DD-PBE0 on HSE06 geometries predicts that the Sn-Fe pair (Sn_Ga–Fe_Ga) in gallium nitride (charge +1, spin 5/2, about Cs symmetry, nucleus: Fe with 4 N at 1.95 to 1.99 Å, part of the defect and with the most spin) (remark: transition-metal guests' couplings missed their lab check; the orbital term is left out, and may be large) has an isotropic component of the ⁵⁷Fe A tensor of -14.4 MHz and an iron-57 axial hyperfine constant (A∥ − A_iso)/2 of 0.04 MHz.
r²SCAN on HSE06 geometries predicts that a Fe interstitial defect in gallium arsenide (charge +2, spin 2, about C3v symmetry, nucleus: Fe with 4 As at 2.48 to 2.61 Å and 6 Ga at 2.86 to 3.00 Å, part of the defect and with the most spin) (remark: transition-metal guests' couplings missed their lab check; the orbital term is left out, and may be large) has an isotropic component of the ⁵⁷Fe A tensor of -7.12 MHz and an iron-57 axial hyperfine constant (A∥ − A_iso)/2 of -3.02 MHz.
r²SCAN on HSE06 geometries predicts that the Fe-C pair (Fe_Ga–C_O) in β-gallium(III) oxide (charge +1, spin 2, on the Ga site with 6 O at a mean 2.00 Å and the O site with 3 Ga at a mean 1.87 Å, about Cs symmetry, nucleus: Fe with 5 O at 1.93 to 2.10 Å and 1 C at 2.09 Å, part of the defect and with the most spin) (remark: transition-metal guests' couplings missed their lab check; may be spin-contaminated; the orbital term is left out, and may be large) has an isotropic component of the ⁵⁷Fe A tensor of -20.4 MHz and an iron-57 axial hyperfine constant (A∥ − A_iso)/2 of -2.97 MHz.
PBEsol on HSE06 geometries gives a Fe dopant on an Al site in aluminum nitride (charge 0, spin 5/2, about C3v symmetry, nucleus: Fe with 4 N at 1.95 to 1.97 Å, part of the defect and with the most spin) (remark: transition-metal guests' couplings missed their lab check; the orbital term is left out, and may be large) an isotropic component of the ⁵⁷Fe A tensor of -11.4 MHz and an iron-57 axial hyperfine constant (A∥ − A_iso)/2 of 0.07 MHz.